Computed values

According to DFT-PBEsol, ScInN₂ [P3m1] has a lowest optical phonon at the zone centre (negative if imaginary) of 121.8 cm⁻¹, a mean electronic relative permittivity of 6.930 and a long-wavelength refractive index (mean over directions) of 2.632.
According to DFT-PBE, a freestanding sheet of CuCl has a calculated band gap of 1.52 eV.
At the DFT-PBE level, SnSiO4 [P-421m] shows a lattice constant a of 4.525 Å, a lattice constant c of 5.975 Å, a density of 5.722 g/cm³, a mean distance to the nearest neighbour of 1.847 Å, a shortest distance from Si to its first shell of neighbours of 1.807 Å and a longest distance from Si to its first shell of neighbours of 1.906 Å.
At the DFT-PBEsol level, Nb₂RuCu [P4/mmm] (-1% uniaxial strain along [001]) shows a volume of 15.1 Å³/atom.
At the r2SCAN+D3(BJ) level, ZrPtS₂Se₂ [P-3m1] (remark: doubtful: it includes the strain energy of another functional's geometry) shows an energy of formation of -1.08 eV/atom.
At the DFT-PBE level, NaSnS₂ [P4/mmm] shows a density of states within about 0.4 eV of the Fermi level of 0.279 states/eV per atom.
According to DFT-PBE, Mg₂ZnO₃ [P-3m1] (-1.2% biaxial strain in the (0001) plane) has a hole mass (harmonic mean over directions) of 1.056 m_e, an energy relative to the unstrained cell of 3.260 meV/atom and a mean in-plane stress, positive in tension of -4.243 GPa.
According to DFT-PBE, a freestanding sheet of ZnSc₂S₄ (remark: doubtful) has a density of states within about 0.2 eV of the Fermi level of 0.308 states/eV per atom.
At the PET-OMAD-S (machine-learned potential) level, Ca2GaPb [Amm2] shows a bulk modulus of 36 GPa.
At the DFT-PBEsol level, BaSnNCl [R3m] (remark: doubtful) shows a mean electron mass of 0.36 m_e.
According to DFT-PBE, Li₂TaPO₆ [R-3] has an elastic Debye temperature of 728.2 K.
According to DFT-PBE, Ba₂ZrTiO₆ [Pmm2] (on the lattice of Pb2ZrTiO6) has a mean distance to the nearest neighbour of 2.108 Å.
According to DFT-PBEsol, NaSnFBr₂ [P4/mmm] has an energy of formation of -1.55 eV/atom.
According to DFT-PBE, ZrVSiGe [Pmm2] (-2.4% biaxial strain in the (001) plane) has a density of states within about 0.2 eV of the Fermi level of 0.973 states/eV per atom, an energy relative to the unstrained cell of 14.31 meV/atom and a mean in-plane stress, positive in tension of -5.400 GPa.
According to DFT-PBE, orthorhombic Tl₂Ba₂CuO₆ [Cmce] (-1.6% biaxial strain in the (001) plane) has a longest distance from Tl to its first shell of neighbours of 2.085 Å.
According to SevenNet-0 (machine-learned potential), Hf₂Zr₃O₁₀ [C2/m] (+1.5% shear strain between [001] and [010]) has an energy relative to the unstrained cell of 0.521 meV/atom and a shear stress of 0.996 GPa.